## La$_4$Se$_3$S in #221
PET-OMAD-S (machine-learned potential) results
G$_{VRH}$: 17.52 GPa
polycrystalline Young's modulus (Hill): 48.70 GPa
second-order elastic constant C$_{11}$: 168.0 GPa
second-order elastic constant C$_{12}$: 26.66 GPa
second-order elastic constant C$_{44}$: 3.05 GPa
Poisson's ratio (Voigt–Reuss–Hill average): 0.390

## Zr$_2$BC in #38
PET-MAD-S 1.6 (machine-learned potential) results
G$_{VRH}$: 128.5 GPa
polycrystalline Young's modulus (Hill): 311.5 GPa
Poisson's ratio (Voigt–Reuss–Hill average): 0.212
polycrystalline longitudinal sound velocity: 7.218 km s⁻¹
polycrystalline transverse sound velocity: 4.363 km s⁻¹
Debye characteristic temperature from elastic data: 616.7 K

## In$_2$GaAl$_2$Sb$_5$ in #160
GGA-PBEsol results
G$_{VRH}$: 24.75 GPa
polycrystalline Young's modulus (Hill): 63.40 GPa
second-order elastic constant C$_{11}$: 84.80 GPa
second-order elastic constant C$_{12}$: 32.10 GPa
second-order elastic constant C$_{13}$: 26.77 GPa
second-order elastic constant C$_{33}$: 92.72 GPa

## PbSn$_3$Te$_4$ in #65
PET-OMat-S (machine-learned potential) results
G$_{VRH}$: 20.05 GPa
polycrystalline Young's modulus (Hill): 51.10 GPa
Poisson's ratio (Voigt–Reuss–Hill average): 0.274
polycrystalline longitudinal sound velocity: 3.115 km s⁻¹
polycrystalline transverse sound velocity: 1.737 km s⁻¹
Debye characteristic temperature from elastic data: 178.6 K

## CsLaMo2O8 in P-3m1
GGA-PBEsol results
G$_{VRH}$: 9.49 GPa
polycrystalline Young's modulus (Hill): 24.57 GPa
second-order elastic constant C$_{11}$: 44.50 GPa
second-order elastic constant C$_{12}$: 21.52 GPa
second-order elastic constant C$_{13}$: 10.09 GPa
second-order elastic constant C$_{33}$: 22.77 GPa

## LiLuNiSn in F-43m
SevenNet-l3i5 (machine-learned potential) results
G$_{VRH}$: 39.99 GPa
polycrystalline Young's modulus (Hill): 105.3 GPa
second-order elastic constant C$_{11}$: 131.6 GPa
second-order elastic constant C$_{12}$: 77.75 GPa
second-order elastic constant C$_{44}$: 52.17 GPa
Poisson's ratio (Voigt–Reuss–Hill average): 0.317

## Ba$_2$ScO$_3$F in #129
SevenNet-l3i5+D3(BJ) (machine-learned potential) results
G$_{VRH}$: 41.45 GPa
polycrystalline Young's modulus (Hill): 106.5 GPa
second-order elastic constant C$_{11}$: 148.4 GPa
second-order elastic constant C$_{12}$: 58.69 GPa
second-order elastic constant C$_{13}$: 53.14 GPa
second-order elastic constant C$_{33}$: 122.2 GPa

## Rb$_2$HgSe in #225
vdW-DF2 results
G$_{VRH}$: 9.13 GPa
polycrystalline Young's modulus (Hill): 23.66 GPa
second-order elastic constant C$_{11}$: 29.33 GPa
second-order elastic constant C$_{12}$: 14.36 GPa
second-order elastic constant C$_{44}$: 10.42 GPa

## SrSiAs2 in I-42d
PET-MAD-S 1.6+D3(BJ) (machine-learned potential) results
G$_{VRH}$: 21.28 GPa
polycrystalline Young's modulus (Hill): 56.26 GPa
second-order elastic constant C$_{11}$: 124.1 GPa
second-order elastic constant C$_{12}$: 50.01 GPa
second-order elastic constant C$_{13}$: 33.62 GPa
second-order elastic constant C$_{33}$: 49.64 GPa

## CuGaCl4 in I-4
vdW-DF results
remark: doubtful: it relaxed to a cell whose proportions differ from the given one's by over 8%
G$_{VRH}$: 6.62 GPa
polycrystalline Young's modulus (Hill): 17.01 GPa
second-order elastic constant C$_{11}$: 17.56 GPa
second-order elastic constant C$_{12}$: 7.94 GPa
second-order elastic constant C$_{13}$: 12.02 GPa

## Ca$_2$Au$_2$AsP in #156
PET-MAD-S 1.6 (machine-learned potential) results
G$_{VRH}$: 33.51 GPa
polycrystalline Young's modulus (Hill): 86.27 GPa
second-order elastic constant C$_{11}$: 148.6 GPa
second-order elastic constant C$_{12}$: 70.79 GPa
second-order elastic constant C$_{13}$: 31.45 GPa
second-order elastic constant C$_{33}$: 84.38 GPa

## Hf$_2$SSe$_3$ in #6
rVV10 results
G$_{VRH}$: 23.41 GPa
polycrystalline Young's modulus (Hill): 57.78 GPa
Poisson's ratio (Voigt–Reuss–Hill average): 0.234
hole conductivity effective mass (directional harmonic mean): 0.357 mₑ

## magnesium hexafluorostannate in #225
DFT-LDA results
G$_{VRH}$: 41.29 GPa
polycrystalline Young's modulus (Hill): 107.2 GPa
second-order elastic constant C$_{11}$: 220.6 GPa
second-order elastic constant C$_{12}$: 22.15 GPa
second-order elastic constant C$_{44}$: 20.79 GPa

## Zn$_2$GeSiAs$_4$ in #121
GGA-PBEsol results
G$_{VRH}$: 39.56 GPa
polycrystalline Young's modulus (Hill): 100.2 GPa
second-order elastic constant C$_{11}$: 106.5 GPa
second-order elastic constant C$_{12}$: 52.56 GPa
second-order elastic constant C$_{13}$: 53.27 GPa
second-order elastic constant C$_{33}$: 111.1 GPa

## WZr$_3$Si$_3$Ge in #6
PET-OMat-S (machine-learned potential) results
G$_{VRH}$: 79.07 GPa
polycrystalline Young's modulus (Hill): 200.1 GPa
Poisson's ratio (Voigt–Reuss–Hill average): 0.265
polycrystalline longitudinal sound velocity: 5.763 km s⁻¹
polycrystalline transverse sound velocity: 3.257 km s⁻¹
Debye characteristic temperature from elastic data: 418.5 K

## ZrFeRhGa in F-43m
MACE-MPA-0 (machine-learned potential) results
G$_{VRH}$: 64.69 GPa
polycrystalline Young's modulus (Hill): 171.2 GPa
second-order elastic constant C$_{11}$: 219.6 GPa
second-order elastic constant C$_{12}$: 132.9 GPa
second-order elastic constant C$_{44}$: 84.65 GPa
Poisson's ratio (Voigt–Reuss–Hill average): 0.324

## RbNiSe$_2$ in #119
PET-OMat-S (machine-learned potential) results
G$_{VRH}$: 17.67 GPa
polycrystalline Young's modulus (Hill): 45.14 GPa
second-order elastic constant C$_{11}$: 70.67 GPa
second-order elastic constant C$_{12}$: 18.37 GPa
second-order elastic constant C$_{13}$: 24.96 GPa
second-order elastic constant C$_{33}$: 37.42 GPa

## In5As4Sb in I-4m2
GGA-PBEsol results
G$_{VRH}$: 24.63 GPa
polycrystalline Young's modulus (Hill): 63.90 GPa
second-order elastic constant C$_{11}$: 90.72 GPa
second-order elastic constant C$_{12}$: 25.84 GPa
second-order elastic constant C$_{13}$: 41.67 GPa
second-order elastic constant C$_{33}$: 73.05 GPa

## CaFeOS in #4
GGA-PBEsol results
G$_{VRH}$: 30.24 GPa
polycrystalline Young's modulus (Hill): 80.23 GPa
highest zone-center phonon frequency of the computed cell: 581.5 cm⁻¹
Poisson's ratio (Voigt–Reuss–Hill average): 0.327
polycrystalline longitudinal sound velocity: 5.710 km s⁻¹
polycrystalline transverse sound velocity: 2.897 km s⁻¹

## MoSiC2 in R3m
PET-OMAD-S (machine-learned potential) results
G$_{VRH}$: 84.69 GPa
polycrystalline Young's modulus (Hill): 224.6 GPa
second-order elastic constant C$_{11}$: 333.1 GPa
second-order elastic constant C$_{12}$: 132.3 GPa
second-order elastic constant C$_{13}$: 148.7 GPa
second-order elastic constant C$_{33}$: 431.1 GPa

## KCaIrH$_6$ in #216
MACE-MPA-0 (machine-learned potential) results
G$_{VRH}$: 22.83 GPa
polycrystalline Young's modulus (Hill): 58.24 GPa
second-order elastic constant C$_{11}$: 73.37 GPa
second-order elastic constant C$_{12}$: 28.12 GPa
second-order elastic constant C$_{44}$: 22.98 GPa
Poisson's ratio (Voigt–Reuss–Hill average): 0.275

## CsNa$_2$LaI$_6$ in #146
GGA-PBEsol results
G$_{VRH}$: 3.60 GPa
polycrystalline Young's modulus (Hill): 9.74 GPa
second-order elastic constant C$_{11}$: 15.87 GPa
second-order elastic constant C$_{12}$: 9.93 GPa
second-order elastic constant C$_{13}$: 7.83 GPa

## Au$_2$CaSiS$_4$ in #31
PET-MAD-S 1.6 (machine-learned potential) results
G$_{VRH}$: 8.65 GPa
polycrystalline Young's modulus (Hill): 23.56 GPa
Poisson's ratio (Voigt–Reuss–Hill average): 0.362
polycrystalline longitudinal sound velocity: 2.756 km s⁻¹
polycrystalline transverse sound velocity: 1.283 km s⁻¹
Debye characteristic temperature from elastic data: 150.6 K

## HfTi$_2$AlC$_4$ in #47
PET-OMAD-S (machine-learned potential) results
G$_{VRH}$: 110.1 GPa
polycrystalline Young's modulus (Hill): 282.6 GPa
Poisson's ratio (Voigt–Reuss–Hill average): 0.283
polycrystalline longitudinal sound velocity: 7.275 km s⁻¹
polycrystalline transverse sound velocity: 4.002 km s⁻¹
Debye characteristic temperature from elastic data: 605.7 K